Calculated properties

crystal, case, theory, remark, result
reaction of adsorbed Ir(CH2CHCH2)3 with adsorbed O to give adsorbed Ir(CH2CHCH2)2(CH2CCH2) and adsorbed OH on Ir(111) pre-covered with 5.0 O atoms per nm², supercell area of 1.61 nm², harmonic transition-state theory on r2SCAN+rVV10//rev-vdW-DF2, "the same calculation in rev-vdW-DF2 missed its lab check on clean surfaces' barriers; may be too fast, as any rise to the separated fragments isn't counted", "log10(kf/s⁻¹) at 200 °C, per site at unit coverages 3.6; log10(kf/s⁻¹) at 300 °C, per site at unit coverages 5.3; log10(kf/s⁻¹) at 400 °C, per site at unit coverages 6.4"
adsorbed Al(CH3)2Cl → adsorbed Al(CH3)2 + adsorbed Cl on θ-CuAl2(101) with Al/Cu termination, -, harmonic transition-state theory on r2SCAN+rVV10//rev-vdW-DF2, the same calculation in rev-vdW-DF2 missed its lab check on barriers, log10 k_fwd (s⁻¹) at 200 °C 13.0; log10 k_fwd (s⁻¹) at 300 °C 13.1; log10 k_fwd (s⁻¹) at 400 °C 13.1; log10 of the backward rate constant in site⁻¹ s⁻¹ at 300 °C and unit coverages 12.8; log10 of the reactive uptake coefficient per gas-surface collision at T = 300 °C 0.0
reaction Rh(cod)(Cp)* → Rh(Cp)* + cod* on Rh(111) precovered with 7.6 O per nm², "1.57 nm² cell, cod: 1,5-cyclooctadiene", harmonic transition-state theory on optB88-vdW//rev-vdW-DF2, "the same calculation in rev-vdW-DF2 missed its lab check on clean surfaces' barriers; the layer rearranges into a higher form than its reference, and a lower one may exist; the layer has a lower arrangement that the search missed; the saddle has no imaginary mode on a rigid slab; the search may have missed a lower arrangement of the layer; DFT didn't follow the whole path; may be too fast, as any rise to the separated fragments isn't counted", log10 k_fwd (s⁻¹) at 200 °C -7.7; log10 k_fwd (s⁻¹) at 300 °C -4.2; log10 k_fwd (s⁻¹) at 400 °C -1.7
the reaction HCOOH* → COOH* + H* on Ru(10-15) precovered with 1.8 PhEt per nm², "1.69 nm² cell, PhEt: ethylbenzene", harmonic transition-state theory on rev-vdW-DF2, this method missed its lab check on clean surfaces' barriers; an adsorbed state may be short-lived; the saddle is mainly another motion than the bond's breaking, log10 k_fwd (s⁻¹) at 200 °C 11.9; log10 k_fwd (s⁻¹) at 300 °C 12.1; log10 k_fwd (s⁻¹) at 400 °C 12.2
MoCl4* → MoCl3* + Cl* on Si-terminated tetragonal MoSi2(112) with 16.9 preadsorbed Si atoms/nm², supercell area of 1.24 nm², harmonic transition-state theory on RPBE//rev-vdW-DF2, "the surface itself rearranges; the layer rearranges into a lower form than its reference; the layer has a lower arrangement that the search missed; counts from the reactant's rearranged layer; the barrier may be too low, as DFT didn't follow the whole path; may be too fast, as any rise to the separated fragments isn't counted", log10 k_fwd (s⁻¹) at 200 °C 11.5; log10 k_fwd (s⁻¹) at 300 °C 11.8; log10 k_fwd (s⁻¹) at 400 °C 12.0
SiI3N(C(CH3)(NCH(CH3)2))(CH(CH3)2)* decomposition to SiI3* and iPr-amd* on CoSi2(110) with Co/Si termination, "iPr-amd: N,N'-diisopropylacetamidinate", harmonic transition-state theory on optB88-vdW//rev-vdW-DF2, "the same calculation in rev-vdW-DF2 missed its lab check on barriers; a lower, chelated state may have been missed", log10 k_fwd (s⁻¹) at 200 °C -0.6; log10 k_fwd (s⁻¹) at 300 °C 1.7; log10 k_fwd (s⁻¹) at 400 °C 3.3
reaction Ni(PF3)* → Ni* + PF3* on Ni-terminated δ-Ni2Si(100) (axes b < a < c) precovered with 8.6 SiCl per nm², supercell area of 1.05 nm², harmonic transition-state theory on rev-vdW-DF2, "this method missed its lab check on clean surfaces' barriers; the layer rearranges into a higher form than its reference, and a lower one may exist; the layer has a lower arrangement that the search missed", log10 k_fwd (s⁻¹) at 200 °C 10.4; log10 k_fwd (s⁻¹) at 300 °C 11.0; log10 k_fwd (s⁻¹) at 400 °C 11.4
reaction Al(Me-amd)(C2H5)* → Al(Me-amd)* + C2H5* on Al/Cu-terminated η2-CuAl(001) (axes b < c < a), "Me-amd: N,N'-dimethylacetamidinate", harmonic transition-state theory on optB88-vdW//rev-vdW-DF2, the same calculation in rev-vdW-DF2 missed its lab check on barriers; a much lower path may exist, log10 k_fwd (s⁻¹) at 200 °C -2.8; log10 k_fwd (s⁻¹) at 300 °C 0.5; log10 k_fwd (s⁻¹) at 400 °C 2.9; log10 of the backward rate constant in site⁻¹ s⁻¹ at 300 °C and unit coverages 5.8